DFT results

Crystal & Case & Method & Remark & Initial-state O 1s binding-energy shift (relative to its element's mean in the defect-free film) [eV] & Initial-state O 1s binding-energy shift (relative to the same atom without the defect) [eV] \\
\hline
amorphous InGaZnO4 of low density (4.75 g/cm³) & O atom (bonded to 2 In, 1 Ga and 1 Zn; 3.06 Å from the defect) at interstitial H (charge -1; as a hydroxyl; nearest metals Ga at 2.4 Å, In at 2.5 Å, In at 2.6 Å, In at 2.8 Å and Ga at 3.0 Å) & r2SCAN meta-GGA & not checked against measurements; a learned potential made the glass; it may ionize in a larger cell; metals trap two of the electrons, and in HSE06 such forms are almost never as stable as charge +1; without the cell's charged background, about 0.2 eV higher per unit of positive charge; with the core hole its sign may differ & -0.27 & -0.40 \\